First-principles data

formula; symmetry; case; functional; formation enthalpy [eV atom⁻¹]
Ni2CoTi; Cmcm, #63; -; DFT (r2SCAN); -0.35
Al4CdSb4S; R3m, #160; -; r²SCAN+rVV10; -0.36
stannite CdCu2GeS4; -; -; DFT (r2SCAN); -0.53
CaB2C6; Amm2; -; DFT (r2SCAN); -0.20
cubic perovskite PbBaO3; -; -; r²SCAN+rVV10; -1.97
Ti8Zr8Sb8O; Cm, #8; spin-unpolarized; DFT (r2SCAN); -0.88
Cs3BAs2; C2/c; -; DFT (r2SCAN); -0.22
FeTaSi; Pnma, #62; -; DFT (LDA); -0.68
V4C; I4_1/amd, #141; -; DFT (r2SCAN); -0.25
TiHfN2; R-3m, #166; -; DFT (r2SCAN); -1.89
HgGeTe; Imm2, #44; -; r²SCAN+rVV10; -0.02
HgCs2Te; Fm-3m, #225; -; r²SCAN+rVV10; -0.94